DFT results

F (interstitial) at the Al3Sc/TiN coincidence interface ((111)∥(111), Ti-terminated TiN), solute coverage 1 atom per 0.87 nm², 1:4 coincidence cell, 0° rotation, TiN strained -3.4% and -3.4% | r²SCAN (remark: not checked against measurements; an idealized interface, with no sites tried inside the TiN; the conductor would break within itself first) | interstitial-solute segregation energy to the TiN fracture surface from bulk Al3Sc (negative for favorable segregation) -3.38 eV
interstitial F at the coincidence interface of Al3Sc(111) with Ta-terminated WC-type TaN(0001), solute coverage 1 atom per 0.87 nm², 1:4 coincidence cell, 0° rotation, TaN strained -1.6% and -1.6% | r²SCAN (remark: not checked against measurements; an idealized interface, with no sites tried inside the TaN; the host has moments that may be an artifact; the conductor would break within itself first) | interstitial-solute segregation energy to the TaN fracture surface from bulk Al3Sc (negative for favorable segregation) -3.06 eV